DFT results

Formula & Space group & System & Functional & Remark & Result \\
\hline
In2Ga5As5Sb2 & Cm & - & r²SCAN & - & lattice parameter a 7.265 Å; unit-cell parameter b 4.195 Å; unit cell dimension c 24.12 Å \\
Cu3 O8 P2 & R3 & point defect Sn$_\text{P}$ (site 1 of 2), 1 in 4 & r²SCAN & not the ground state & lattice parameter a 7.638 Å; unit cell dimension c 9.441 Å; doped-site bond distance d$_{avg}$, averaged over the 4 nearest neighbours 1.939 Å; ΔV$_{atom}$/V$_{atom}$ 3.328 % \\
Ge3 Si1 Sr4 & Pmm2 & point defect Zn$_\text{Ge}$ (site 3 of 3), 1 in 12 & r²SCAN & - & lattice parameter a 4.174 Å; unit-cell parameter b 4.819 Å; unit cell dimension c 11.40 Å; doped-site bond distance d$_{avg}$, averaged over the 2 nearest neighbours 2.607 Å; ΔV$_{atom}$/V$_{atom}$ 0.575 % \\
Mg5 Pd1 Zn2 & Fmmm & point defect Ag$_\text{Pd}$, 1 in 8 & GGA-PBEsol & - & lattice parameter a 9.813 Å; unit-cell parameter b 9.893 Å; unit cell dimension c 12.22 Å; doped-site bond distance d$_{avg}$, averaged over the 10 nearest neighbours 2.965 Å; ΔV$_{atom}$/V$_{atom}$ 0.607 % \\